Ag6AlF8 [P-3m1] was studied in r²SCAN, where its volume equals 15 Å³ per atom. La4RuAl [C2/c] was studied in r²SCAN, where its formation energy equals -0.3 eV per atom. Within r²SCAN, Ca3Ir4Si4 [I-43m] is found to have a calculated band gap with SOC of 0.00 eV. Mg5Ag6Al [Immm] was studied in r²SCAN, where its Ag 4d orbital occupancy per atom equals 9.9, its barycentre of the filled part of the Ag 4d band referenced to the Fermi energy equals -5.54 eV, its Al 3p orbital occupancy per atom equals 3.2 and its barycentre of the filled part of the Al 3p band referenced to the Fermi energy equals -3.26 eV. Within r2SCAN+rVV10, BaNiBiAs [P4/nmm] is found to have a Bi 6p orbital occupancy per atom of 3.6, a barycentre of the filled part of the Bi 6p band referenced to the Fermi energy of -2.29 eV, an As 4s orbital occupancy per atom of 1.7, a barycentre of the filled part of the As 4s band referenced to the Fermi energy of -11.25 eV, an As 4p orbital occupancy per atom of 4.2 and a barycentre of the filled part of the As 4p band referenced to the Fermi energy of -3.40 eV. YAu2Al3 [C2/m] was studied in r²SCAN, where its ε2 at 3 eV excluding the intraband (Drude) term equals 16 and its ε2 at 5 eV excluding the intraband (Drude) term equals 6.7. Within r²SCAN, CoRhIrPt [P4mm] is found to have a Co 3d orbital occupancy per atom of 7.6, a barycentre of the filled part of the Co 3d band referenced to the Fermi energy of -2.71 eV, a Rh 4d orbital occupancy per atom of 8.2, a barycentre of the filled part of the Rh 4d band referenced to the Fermi energy of -3.09 eV, an Ir 5d orbital occupancy per atom of 7.9 and a barycentre of the filled part of the Ir 5d band referenced to the Fermi energy of -3.72 eV. Within r2SCAN+U, FeAu2ScO6 [C2/c] is found to have an energy above hull (E_hull) of 133 meV/atom, a D_calc of 8.00 g/cm³ and a SOC-corrected formation energy of -1.425 eV per atom.